According to WC, AgInSn (P3m1) has a density of electronic states g(E) within roughly 0.2 eV on either side of the Fermi level of 0.426 states/eV per atom and an average v_F of 9.767 10⁵ m/s.
At the DFT-LDA level, a freestanding sheet of PdNb₂Te₆ (+1.5% equibiaxial in-plane strain) shows a density of electronic states g(E) within roughly 0.2 eV on either side of the Fermi level of 0.338 states/eV per atom.
According to r²SCAN, TaNbCo6 (P4/mmm) (at 4 GPa) has a density of electronic states g(E) within roughly 0.2 eV on either side of the Fermi level of 0.856 states/eV per atom.
According to GGA-PBE, Fe2CoPd (P4/mmm) has a density of electronic states g(E) within roughly 0.2 eV on either side of the Fermi level of 0.745 states/eV per atom, an average v_F of 3.319 10⁵ m/s, a spin polarization near E_F of -61.77 % and a highest spin magnetic moment among all atomic sites of 2.823 Bohr magnetons.
According to r²SCAN, TiNbCuAl₅ (P4/mmm, #123) ((001) plane strained biaxially by +2%, remaining dimensions unchanged) has a density of electronic states g(E) within roughly 0.2 eV on either side of the Fermi level of 0.745 states/eV per atom, an energy difference ΔE with respect to the unstrained lattice of 11.70 meV per atom and a mean biaxial stress (tension positive) of 5.850 GPa.
At the LAK level, PdNi (R-3m) (-1.5% uniaxial strain along [11-20]) shows a density of electronic states g(E) within roughly 0.2 eV on either side of the Fermi level of 0.362 states/eV per atom, an average v_F of 6.675 10⁵ m/s, a spin polarization near E_F of -29.65 % and a highest spin magnetic moment among all atomic sites of 1.077 Bohr magnetons.
According to r²SCAN, Ni₂GeSi (P2₁/m, #11) has a density of electronic states g(E) within roughly 0.2 eV on either side of the Fermi level of 0.272 states/eV per atom.
At the DFT-LDA level, IrAgCuIn (Pmmm, #47) (-2.25% (001) biaxial strain) shows a density of electronic states g(E) within roughly 0.2 eV on either side of the Fermi level of 0.272 states/eV per atom and an average v_F of 6.656 10⁵ m/s.